DFT results

crystal & case & theory & remark & C_Q(¹¹⁵In) [MHz] \\
\hline
reduced-density amorphous InGaZnO$_{4}$ (ρ = 4.75 g cm⁻³) & In atom (bonded to 5 O at 2.04 to 2.20 Å), no defects, quench #6 & HSE06 on r²SCAN geometries & such values missed their lab check, which had only other elements; a learned potential made the glass & -163 \\
a-InGaZnO (In:Ga:Zn = 4:1:1) & In atom (bonded to 6 O at 2.06 to 2.42 Å), no defects, quench #3 & r²SCAN with semicore states & such values missed their lab check, which had only other elements; a learned potential made the glass & 357 \\